Task: estimate the r2SCAN + SOC + Boltzmann transport with a constant mean free path result for the Lu-Pd-Ga compound LuPdGa$_2$ (Cmcm, No. 63) (r2SCAN-optimized geometry with lattice parameters a < c < b) (remark: the same calculation in r2SCAN missed its lab check).
Answer: ordinary R$_H$ (B ∥ a, B → 0, 295 K) 3.19 ×10⁻¹⁰ m³/C, initial slope dρ_H/dB of the ordinary Hall resistivity for B ∥ b at 295 K (negative if electron-like) 5.74 ×10⁻¹⁰ m³/C, weak-field ordinary Hall constant at 295 K for a c-axis field (positive if hole-like) 3.33 ×10⁻¹⁰ m³/C and ordinary ⟨R$_H$⟩ (295 K, B → 0, orientation average) 4.08 ×10⁻¹⁰ m³/C

Task: estimate the PBEsol + Boltzmann transport with a constant relaxation time result for the Lu-Pt compound Lu$_5$Pt$_3$ (P6$_3$/mcm, No. 193) (relaxed using the r2SCAN functional) (remark: the same calculation in r2SCAN missed its lab check on Hall coefficients for a constant mean free path; a component's sign depends on the scattering that is assumed).
Answer: ordinary R$_H$ (B ∥ a, B → 0, 295 K) 2.33 ×10⁻¹⁰ m³/C, weak-field ordinary Hall constant at 295 K for a c-axis field (positive if hole-like) 0.848 ×10⁻¹⁰ m³/C and ordinary ⟨R$_H$⟩ (295 K, B → 0, orientation average) 1.83 ×10⁻¹⁰ m³/C

Task: estimate the r2SCAN + SOC + Boltzmann transport with a constant relaxation time result for La$_2$H$_5$ (lanthanum hydride) (I4$_1$/amd, No. 141) (relaxed using the r2SCAN functional) (remark: the same calculation in r2SCAN missed its lab check on Hall coefficients for a constant mean free path; the mean Hall coefficient's sign depends on the scattering that is assumed).
Answer: ordinary R$_H$ (B ∥ a, B → 0, 295 K) -0.668 ×10⁻¹⁰ m³/C, weak-field ordinary Hall constant at 295 K for a c-axis field (positive if hole-like) 17.4 ×10⁻¹⁰ m³/C and ordinary ⟨R$_H$⟩ (295 K, B → 0, orientation average) 5.34 ×10⁻¹⁰ m³/C

Task: estimate the LAK + Boltzmann transport with a constant mean free path result for C15 ScIr$_2$ (relaxed using the r2SCAN functional) (remark: the same calculation in r2SCAN missed its lab check; the lattice has imaginary phonons at 295 K in one or more functionals; the mean Hall coefficient's sign depends on the scattering that is assumed).
Answer: ordinary R$_H$ (295 K, B → 0) 5.05 ×10⁻¹⁰ m³/C

Task: estimate the HSE06 + Boltzmann transport with a constant relaxation time result for tantalum nitride (TaN) (P-62m, No. 189) (relaxed using the r2SCAN functional) (remark: the same calculation in r2SCAN missed its lab check on Hall coefficients for a constant mean free path; the mean Hall coefficient's sign depends on the scattering that is assumed).
Answer: ordinary R$_H$ (B ∥ a, B → 0, 295 K) 6.07 ×10⁻¹⁰ m³/C, weak-field ordinary Hall constant at 295 K for a c-axis field (positive if hole-like) -3.02 ×10⁻¹⁰ m³/C and ordinary ⟨R$_H$⟩ (295 K, B → 0, orientation average) 3.04 ×10⁻¹⁰ m³/C

Q: What does r2SCAN + SOC + Boltzmann transport with a constant relaxation time give for HfPdSi (hafnium palladium silicide) (Pnma, No. 62) (r2SCAN-relaxed structure, b < a < c) (remark: the same calculation in r2SCAN missed its lab check on Hall coefficients for a constant mean free path; its Fermi surface is small, so slight doping could change this greatly; the mean Hall coefficient's sign depends on the scattering that is assumed)?
A: The ordinary R$_H$ (B ∥ a, B → 0, 295 K) is -126 ×10⁻¹⁰ m³/C, the initial slope dρ_H/dB of the ordinary Hall resistivity for B ∥ b at 295 K (negative if electron-like) is 91.8 ×10⁻¹⁰ m³/C, the weak-field ordinary Hall constant at 295 K for a c-axis field (positive if hole-like) is 3.90 ×10⁻¹⁰ m³/C and the ordinary ⟨R$_H$⟩ (295 K, B → 0, orientation average) is -10.2 ×10⁻¹⁰ m³/C.

Task: estimate the r2SCAN + SOC + Boltzmann transport with a constant mean free path result for CaPtGe (calcium platinum germanide) (Pnma, No. 62) (r2SCAN-relaxed structure, b < a < c) (remark: the same calculation in r2SCAN missed its lab check; a component's sign depends on the scattering that is assumed).
Answer: ordinary R$_H$ (B ∥ a, B → 0, 295 K) 4.81 ×10⁻¹⁰ m³/C, initial slope dρ_H/dB of the ordinary Hall resistivity for B ∥ b at 295 K (negative if electron-like) -0.506 ×10⁻¹⁰ m³/C, weak-field ordinary Hall constant at 295 K for a c-axis field (positive if hole-like) -3.25 ×10⁻¹⁰ m³/C and ordinary ⟨R$_H$⟩ (295 K, B → 0, orientation average) 0.352 ×10⁻¹⁰ m³/C

Task: estimate the LAK + Boltzmann transport with a constant mean free path result for lanthanum ditelluride (LaTe$_2$) (Pma2, No. 28) (r2SCAN-relaxed structure, b < a < c) (remark: the same calculation in r2SCAN missed its lab check; without dispersion, so weakly bound layers or chains may lie too far apart; its Fermi surface is small, so slight doping could change this greatly; so anisotropic that a polycrystal's value can lie far from the mean).
Answer: ordinary R$_H$ (B ∥ a, B → 0, 295 K) -1390 ×10⁻¹⁰ m³/C, initial slope dρ_H/dB of the ordinary Hall resistivity for B ∥ b at 295 K (negative if electron-like) -764 ×10⁻¹⁰ m³/C, weak-field ordinary Hall constant at 295 K for a c-axis field (positive if hole-like) 563 ×10⁻¹⁰ m³/C and ordinary ⟨R$_H$⟩ (295 K, B → 0, orientation average) -529 ×10⁻¹⁰ m³/C

Q: What does r2SCAN + Boltzmann transport with a constant relaxation time give for the Mg-Ru compound Mg$_3$Ru$_2$ (P4$_1$32, No. 213) (relaxed using the r2SCAN functional) (remark: this method missed its lab check on Hall coefficients for a constant mean free path; the mean Hall coefficient's sign depends on the scattering that is assumed)?
A: The ordinary R$_H$ (295 K, B → 0) is -0.542 ×10⁻¹⁰ m³/C.

Q: What does r2SCAN + Boltzmann transport with electron-phonon scattering give for CrB-type ScSi (Cmcm) (axes c < a < b) (remark: this method missed its lab check on Hall coefficients for a constant mean free path; so anisotropic that a polycrystal's value can lie far from the mean)?
A: The ordinary R$_H$ (B ∥ a, B → 0, 295 K) is 0.534 ×10⁻¹⁰ m³/C, the initial slope dρ_H/dB of the ordinary Hall resistivity for B ∥ b at 295 K (negative if electron-like) is 2.49 ×10⁻¹⁰ m³/C, the weak-field ordinary Hall constant at 295 K for a c-axis field (positive if hole-like) is 9.28 ×10⁻¹⁰ m³/C, the ordinary ⟨R$_H$⟩ (295 K, B → 0, orientation average) is 4.10 ×10⁻¹⁰ m³/C and the Hall mobility μ$_H$ limited by electron-phonon scattering (T = 295 K, from orientationally averaged quantities) is 23 cm²/(V s).

Task: estimate the PBEsol + Boltzmann transport with a constant mean free path result for RhSb (rhodium antimonide) (Pnma, No. 62) (r2SCAN-relaxed structure, b < a < c) (remark: the same calculation in r2SCAN missed its lab check; the mean Hall coefficient's sign depends on the scattering that is assumed).
Answer: ordinary R$_H$ (B ∥ a, B → 0, 295 K) 0.506 ×10⁻¹⁰ m³/C, initial slope dρ_H/dB of the ordinary Hall resistivity for B ∥ b at 295 K (negative if electron-like) -4.06 ×10⁻¹⁰ m³/C, weak-field ordinary Hall constant at 295 K for a c-axis field (positive if hole-like) 0.189 ×10⁻¹⁰ m³/C and ordinary ⟨R$_H$⟩ (295 K, B → 0, orientation average) -1.12 ×10⁻¹⁰ m³/C

Task: estimate the PBEsol + Boltzmann transport with a constant mean free path result for PuNi3-type YIr$_3$ (relaxed using the r2SCAN functional) (remark: the same calculation in r2SCAN missed its lab check).
Answer: ordinary R$_H$ (B ∥ a, B → 0, 295 K) 0.614 ×10⁻¹⁰ m³/C, weak-field ordinary Hall constant at 295 K for a c-axis field (positive if hole-like) 1.31 ×10⁻¹⁰ m³/C and ordinary ⟨R$_H$⟩ (295 K, B → 0, orientation average) 0.846 ×10⁻¹⁰ m³/C

Q: What does RPBE + Boltzmann transport with electron-phonon scattering give for tin monophosphide (SnP) (I4mm, No. 107) (remark: the same calculation in r2SCAN missed its lab check on Hall coefficients for a constant mean free path; so anisotropic that a polycrystal's value can lie far from the mean)?
A: The ordinary R$_H$ (B ∥ a, B → 0, 295 K) is -2.18 ×10⁻¹⁰ m³/C, the weak-field ordinary Hall constant at 295 K for a c-axis field (positive if hole-like) is -2.29 ×10⁻¹⁰ m³/C, the ordinary ⟨R$_H$⟩ (295 K, B → 0, orientation average) is -2.22 ×10⁻¹⁰ m³/C and the Hall mobility μ$_H$ limited by electron-phonon scattering (T = 295 K, from orientationally averaged quantities) is 21 cm²/(V s).

Task: estimate the LAK + Boltzmann transport with a constant mean free path result for the Mg-Hg compound MgHg$_2$ (I4/mmm, No. 139) (relaxed using the r2SCAN functional) (remark: the same calculation in r2SCAN missed its lab check; a component's sign depends on the scattering that is assumed).
Answer: ordinary R$_H$ (B ∥ a, B → 0, 295 K) 0.983 ×10⁻¹⁰ m³/C, weak-field ordinary Hall constant at 295 K for a c-axis field (positive if hole-like) -1.90 ×10⁻¹⁰ m³/C and ordinary ⟨R$_H$⟩ (295 K, B → 0, orientation average) 0.024 ×10⁻¹⁰ m³/C

Q: What does r2SCAN + Boltzmann transport with a constant mean free path give for the La-Al compound LaAl$_4$ (I4/mmm, No. 139) (relaxed using the r2SCAN functional) (remark: this method missed its lab check)?
A: The ordinary R$_H$ (B ∥ a, B → 0, 295 K) is 2.04 ×10⁻¹⁰ m³/C, the weak-field ordinary Hall constant at 295 K for a c-axis field (positive if hole-like) is 4.18 ×10⁻¹⁰ m³/C and the ordinary ⟨R$_H$⟩ (295 K, B → 0, orientation average) is 2.76 ×10⁻¹⁰ m³/C.

Task: estimate the LAK + Boltzmann transport with a constant relaxation time result for YNiIn (P-62m) (r2SCAN structure) (remark: the same calculation in r2SCAN missed its lab check on Hall coefficients for a constant mean free path; so anisotropic that a polycrystal's value can lie far from the mean).
Answer: ordinary R$_H$ (B ∥ a, B → 0, 295 K) 1.69 ×10⁻¹⁰ m³/C, weak-field ordinary Hall constant at 295 K for a c-axis field (positive if hole-like) 9.65 ×10⁻¹⁰ m³/C and ordinary ⟨R$_H$⟩ (295 K, B → 0, orientation average) 4.34 ×10⁻¹⁰ m³/C

Task: estimate the LAK + Boltzmann transport with a constant mean free path result for TiNiGe (Pnma) (r2SCAN structure, axes b < a < c) (remark: the same calculation in r2SCAN missed its lab check; so anisotropic that a polycrystal's value can lie far from the mean).
Answer: ordinary R$_H$ (B ∥ a, B → 0, 295 K) -152 ×10⁻¹⁰ m³/C, initial slope dρ_H/dB of the ordinary Hall resistivity for B ∥ b at 295 K (negative if electron-like) 54.2 ×10⁻¹⁰ m³/C, weak-field ordinary Hall constant at 295 K for a c-axis field (positive if hole-like) 67.9 ×10⁻¹⁰ m³/C and ordinary ⟨R$_H$⟩ (295 K, B → 0, orientation average) -10.0 ×10⁻¹⁰ m³/C

Q: What does PBEsol + Boltzmann transport with a constant mean free path give for ZrGeSb (P4/nmm, No. 129) (relaxed using the r2SCAN functional) (remark: the same calculation in r2SCAN missed its lab check; a component's sign depends on the scattering that is assumed; so anisotropic that a polycrystal's value can lie far from the mean)?
A: The ordinary R$_H$ (B ∥ a, B → 0, 295 K) is 3.63 ×10⁻¹⁰ m³/C, the weak-field ordinary Hall constant at 295 K for a c-axis field (positive if hole-like) is 3.91 ×10⁻¹⁰ m³/C and the ordinary ⟨R$_H$⟩ (295 K, B → 0, orientation average) is 3.73 ×10⁻¹⁰ m³/C.

Q: What does PBEsol + Boltzmann transport with a constant mean free path give for RuSb (ruthenium antimonide) (Pnma, No. 62) (r2SCAN-relaxed structure, b < a < c) (remark: the same calculation in r2SCAN missed its lab check; a component's sign depends on the scattering that is assumed)?
A: The ordinary R$_H$ (B ∥ a, B → 0, 295 K) is 3.07 ×10⁻¹⁰ m³/C, the initial slope dρ_H/dB of the ordinary Hall resistivity for B ∥ b at 295 K (negative if electron-like) is 0.403 ×10⁻¹⁰ m³/C, the weak-field ordinary Hall constant at 295 K for a c-axis field (positive if hole-like) is 1.53 ×10⁻¹⁰ m³/C and the ordinary ⟨R$_H$⟩ (295 K, B → 0, orientation average) is 1.67 ×10⁻¹⁰ m³/C.

Task: estimate the LAK + Boltzmann transport with a constant mean free path result for beta-Ta2H (C222) (r2SCAN structure, axes a < b < c) (remark: the same calculation in r2SCAN missed its lab check).
Answer: ordinary R$_H$ (B ∥ a, B → 0, 295 K) 2.69 ×10⁻¹⁰ m³/C, initial slope dρ_H/dB of the ordinary Hall resistivity for B ∥ b at 295 K (negative if electron-like) 1.54 ×10⁻¹⁰ m³/C, weak-field ordinary Hall constant at 295 K for a c-axis field (positive if hole-like) 0.841 ×10⁻¹⁰ m³/C and ordinary ⟨R$_H$⟩ (295 K, B → 0, orientation average) 1.69 ×10⁻¹⁰ m³/C

Q: What does PBEsol + Boltzmann transport with a constant relaxation time give for TiRuP (titanium ruthenium phosphide) (P-62m, No. 189) (relaxed using the r2SCAN functional) (remark: the same calculation in r2SCAN missed its lab check on Hall coefficients for a constant mean free path; a component's sign depends on the scattering that is assumed; so anisotropic that a polycrystal's value can lie far from the mean)?
A: The ordinary R$_H$ (B ∥ a, B → 0, 295 K) is -0.885 ×10⁻¹⁰ m³/C, the weak-field ordinary Hall constant at 295 K for a c-axis field (positive if hole-like) is 13.4 ×10⁻¹⁰ m³/C and the ordinary ⟨R$_H$⟩ (295 K, B → 0, orientation average) is 3.89 ×10⁻¹⁰ m³/C.

Q: What does LAK + Boltzmann transport with a constant relaxation time give for the Li-Cu-Sn compound Li$_2$CuSn (F-43m, No. 216) (relaxed using the r2SCAN functional) (remark: the same calculation in r2SCAN missed its lab check on Hall coefficients for a constant mean free path)?
A: The ordinary R$_H$ (295 K, B → 0) is 1.79 ×10⁻¹⁰ m³/C.

Q: What does r2SCAN + SOC + Boltzmann transport with a constant relaxation time give for lanthanum nickel borocarbide (LaNi$_2$B$_2$C) (I4/mmm, No. 139) (relaxed using the r2SCAN functional) (remark: the same calculation in r2SCAN missed its lab check on Hall coefficients for a constant mean free path; a component's sign depends on the scattering that is assumed)?
A: The ordinary R$_H$ (B ∥ a, B → 0, 295 K) is -0.947 ×10⁻¹⁰ m³/C, the weak-field ordinary Hall constant at 295 K for a c-axis field (positive if hole-like) is -0.269 ×10⁻¹⁰ m³/C and the ordinary ⟨R$_H$⟩ (295 K, B → 0, orientation average) is -0.721 ×10⁻¹⁰ m³/C.

Task: estimate the r2SCAN + Boltzmann transport with a constant mean free path result for Zr$_3$As$_2$ (zirconium arsenide) (Pnma, No. 62) (crystal structure from r²SCAN, cell edges b, c, a in order of increasing length) (remark: this method missed its lab check; a component's sign depends on the scattering that is assumed; the bands' parts of the mean Hall coefficient nearly cancel, so unequal scattering could change even its sign).
Answer: ordinary R$_H$ (B ∥ a, B → 0, 295 K) 0.263 ×10⁻¹⁰ m³/C, initial slope dρ_H/dB of the ordinary Hall resistivity for B ∥ b at 295 K (negative if electron-like) -17.7 ×10⁻¹⁰ m³/C, weak-field ordinary Hall constant at 295 K for a c-axis field (positive if hole-like) 8.29 ×10⁻¹⁰ m³/C and ordinary ⟨R$_H$⟩ (295 K, B → 0, orientation average) -3.05 ×10⁻¹⁰ m³/C